formula	symmetry	case	theory	remark	result
wurtzite BP	No. 186	substitutional Te on the P site (Te_P)	a hydrogen-like model (on r2SCAN's band mass)	a hydrogen-like estimate	defect's deepest level by HSE06, from the nearer band edge 0.06 eV; Te's donor level below the conduction-band bottom, by HSE06 0.06 eV
SrCa₄Au₂O₈	No. 139	-	hybrid DFT (HSE06)	-	computed band gap 2.98 eV
TaRhP	Pnma	-	r2SCAN+rVV10	-	volume 14.0 Å³/atom
MnSc₁₆Ge₁₅O₅₆	No. 166	-	hybrid DFT (HSE06)	-	computed band gap 4.44 eV
CuGeAsSe	Pca21	-	r2SCAN+rVV10	-	magnetic moment 0.00 μB/atom
IrNb₉Se₂₀	No. 2	scheme: MBD-FI, parts: layers	HSE06 without dispersion (on r2SCAN+rVV10's structures)	-	exfoliation energy in HSE06 without a dispersion term -1.0 meV/Å²
RuRh5	Cmmm	-	DFT (r2SCAN)	-	formation energy 0.01 eV/atom
CuIn₃Sb₂Te₂	No. 115	neutral Te vacancy (V_Te), Te-rich	r2SCAN+rVV10	-	formation energy 2.46 eV
La₄GeTe₃ (2 0 1)	No. 65	-	r2SCAN+rVV10	-	surface energy 0.66 J/m2
Sc₃BO₆	No. 36	-	a search for hops corrected in HSE06 (with a learned potential, which alone relaxed some or all structures)	here with no correction for the supercell's size	migration barrier for O by vacancies in all three directions, by HSE06 1.08 eV
GdHO	No. 216	-	DFT (r2SCAN)	-	formation energy -2.41 eV/atom
Pb2HfTiO6	I4mm	-	hybrid DFT (HSE06)	-	formation energy -2.45 eV/atom